First-principles data

- Rb₂ZnCrF₆ in P4/mmm: r2SCAN+U enthalpy of formation -2.84 eV/atom
- Al(SO₄)F in P2₁2₁2₁: HSE06 enthalpy of formation -2.28 eV/atom
- Bi₄Ge₃O₁₂ in I4̄3d: HSE06 enthalpy of formation -1.47 eV/atom
- CaLaAg in Pnma: r2SCAN enthalpy of formation -0.15 eV/atom
- Ti₈Rh₃B₆ in Cmmm: r2SCAN enthalpy of formation -0.90 eV/atom
- CoF₄ in P1: r2SCAN+U enthalpy of formation -1.66 eV/atom
- Na2MgFeO4 in P2/c: r2SCAN+U enthalpy of formation -2.00 eV/atom
- MgAg₅ in P6̄2m: r2SCAN enthalpy of formation -0.08 eV/atom
- KZnInAs₂ in I4̄m2: HSEsol enthalpy of formation -0.41 eV/atom
- TiCrNi₃Si in R3m: r2SCAN enthalpy of formation -0.50 eV/atom
- Fe₄AlSi₃ in R3: PBEsol enthalpy of formation -0.53 eV/atom
- La₂NiO₄ in Cmce: PBE enthalpy of formation -2.60 eV/atom